{"formula": "Cu6Zn3Si", "sg": "P21/m", "case": "(101) surface", "xc": "BEEF-vdW, on RPBE's structures", "remark": "relaxed again to a volume 8% larger than its try's", "S adsorption energy (BEEF-vdW) [eV]": -1.12}
{"formula": "Cu3Al", "sg": "Pmmn", "case": "(001) surface", "xc": "BEEF-vdW, on RPBE's structures", "S adsorption energy (BEEF-vdW) [eV]": -1.21}